Simulation summary

We ran DFT (PBEsol) on rhombohedral Ba₂BrSb in R3̄m, no. 166 and found that its electron effective mass is 0.38 m0. We ran optB86b-vdW on tetragonal CdO₄Rb₂Zr in I4̄, no. 82 and found that its electron effective mass is 0.54 m0. When Rb2CuAgZn2Se4 in C2/m is calculated with DFT-LDA, the electron effective mass is 0.22 m0. We ran DFT (PBEsol) on rhombohedral Ca₂CdMgO₄ in R3m, no. 160 and found that its electron effective mass is 0.34 m0.